Calculated properties

Ti2GeN (P63/mmc) by rev-vdW-DF2 -> energy of formation -1.3 eV/atom
As2S3 (Pnma) by r²SCAN+D3(BJ)-ATM -> energy of formation -0.2 eV/atom; vs experiment: As2S3 (amorphous): formation enthalpy = -66.9 kJ/mol (298.15 K)
Al2Sn4O11 (P-1) by HSE06+D3(BJ) -> energy of formation -2.1 eV/atom
A15 V3Ir (Pm-3n) by HSE06 -> energy of formation -0.6 eV/atom
Ti3NiPd2Ge3 (Amm2) by r²SCAN-L -> energy of formation -0.6 eV/atom
Ru2Pt (P-62m) by MACE-MPA-0 (machine-learned potential) -> energy of formation 0.0 eV/atom
GeSiO4 (C2221) by r2SCAN -> energy of formation -2.4 eV/atom
Ti4GaSn (P-6m2) by PBEsol -> energy of formation -0.4 eV/atom